Calculated properties

We ran DFT (PBEsol) on triclinic Ga₂Al₂Te₃Se₃ (No. 1) and found that its formation energy is -0.48 eV/atom.